Within r2SCAN+rVV10, RhVTe4 in Cm is found to have a states at the Fermi level per eV per atom of its element (Rh 4d) of 0.25, a states at the Fermi level per eV per atom of its element (V 3d) of 1.18, a states at the Fermi level per eV per atom of its element (Te 5s) of 0.011 and a states at the Fermi level per eV per atom of its element (Te 5p) of 0.35.